First-principles data

vdW-DF gives tetragonal barium molybdate (+0.75% biaxial strain in the (001) plane) an energy relative to the unstrained structure of 0.559 meV atom⁻¹ and an average in-plane stress (tensile positive) of 0.654 GPa.

r2SCAN+SOC gives Nb7Pt (space group P4/mmm) (remark: doubtful: the average over energy may be far from the value at the Fermi level itself, and can even change the other way) an electronic DOS in a window of about ±0.2 eV centered on the Fermi energy of 0.708 states/eV per atom.

GGA-PBEsol predicts that TiCuAl2 (space group Imm2) (on the lattice of CoCuAl2) (remark: without LO-TO splitting) has a highest Γ-point phonon frequency of 493 1/cm.

r²SCAN predicts that CsKSe (space group P42/mmc) has a lowest zone-center optical phonon frequency (negative if imaginary) of 45.48 1/cm.

HISS gives Zr2CoSi2 (space group C2/m) (+1.6% uniaxial strain along [010]) a V/N of 15.7 Å³ per atom.

PET-OMAD-S (machine-learned potential) gives Sc2InN3 (space group P2/m) an incompressibility of 193 GPa.

GGA-PBEsol predicts that Sc2SnSb (space group R-3m) has a V/N of 24.4 Å³ per atom.

r2SCAN-L predicts that Lu2AgSn (space group Fm-3m) has a V/N of 23.7 Å³ per atom.

LAK predicts that TaSi (space group P213) has a V/N of 16.1 Å³ per atom.

TASK gives CsLiTeBr5Cl (space group P1) (remark: doubtful) a hole conductivity effective mass (directional harmonic mean) of 9.064 m_e.

r2SCAN+SOC predicts that Sn7STe6 (space group R-3m) (remark: doubtful: it includes the strain energy of another functional's geometry) has a formation enthalpy of -0.26 eV atom⁻¹.

PET-OMAD-S (machine-learned potential) gives Mg2ScSn (space group P4/mmm) (at 4 GPa) (remark: without LO-TO splitting) a highest Γ-point phonon frequency of 289 1/cm.